Calculated properties

Q: What does r²SCAN+rVV10 give for the reaction CoCp2 → C10H9Co* + H* (by C-H scission; CoCp2 = bis(cyclopentadienyl)cobalt) on clean tungsten (110) surface (slab cell with a surface area of 1.13 nm²)?
A: The net Bader charge of the reacting W atom at the TS is 0.34 e, the net Bader charge of the reacting C atom at the TS is -0.50 e and the net Bader charge of the reacting H atom at the TS is 0.01 e.